Simulation summary

SrRu$_2$O$_8$ (C2/c) | DFT-r2SCAN | 4d-projected electron count per Ru site in the occupied bands 5.2 | DOS-weighted average of E − E$_F$ over occupied Ru 4d states -7.02 eV | 2p-projected electron count per O site in the occupied bands 4.7 | DOS-weighted average of E − E$_F$ over occupied O 2p states -4.31 eV
BaZn$_2$AlSi (Imm2) | DFT-r2SCAN | 3p-projected electron count per Si site in the occupied bands 3.7 | DOS-weighted average of E − E$_F$ over occupied Si 3p states -2.70 eV